First-principles data

r2SCAN+rVV10 predicts that Sc4BiSbTe2 (P2/m) has an absorption cross section per unit volume of a small sphere in water from 400 to 700 nm of 13 μm²/μm³ and an absorption cross section per unit volume of a small sphere in water from 700 to 1350 nm of 10 μm²/μm³. r2SCAN+rVV10 gives SnGeSe2 (P21/m) a conduction-band mass along the layers of 0.30 m0, a conduction-band density-of-states effective mass of 0.70 m0, a N_c at 300 K of 1.5e+19 cm⁻³, a CB1–CB2 separation of 0.50 eV, a valence-band hole effective mass of 0.37 m0 and a hole mass m_h along the layers of 0.31 m0.